Computed values

Crystal & Symmetry & Case & Functional & Remark & Result \\
\hline
beta-silicon nitride & - & carbon interstitial (C$_\text{i}$), charge +3, Cs symmetry, local vibrational mode: the highest of 3 & HSE06 at r2SCAN's lattice & - & harmonic frequency 1278 1/cm \\
α-quartz SiO2 & P3221 & vanadium (V, which isn't a vacancy) on Si's site & DD-RSH-CAM & this method missed its lab check & max. stable charge state q 1 e; lower end of the stable charge-state range -2 e \\